Within hybrid DFT (HSE06), LiTl4Br3I2 (space group C2/m) (remark: without LO-TO splitting) is found to have a highest phonon wavenumber at q = 0 (without LO–TO splitting) of 444 1/cm.
Within HSE06+D3(BJ), Cu2VS4 (space group No. 111) (under biaxial strain of +0.8% in the (001) plane) (remark: without LO-TO splitting) is found to have a highest phonon wavenumber at q = 0 (without LO–TO splitting) of 482 1/cm.
Within DFT (r2SCAN), NaICl2 (space group R-3m) (remark: without LO-TO splitting) is found to have a highest phonon wavenumber at q = 0 (without LO–TO splitting) of 254 1/cm.
Within DFT-PBEsol, MgTiN2 (space group No. 141) (at the lattice parameters of MgTaN2) (remark: without LO-TO splitting) is found to have a highest phonon wavenumber at q = 0 (without LO–TO splitting) of 556 1/cm.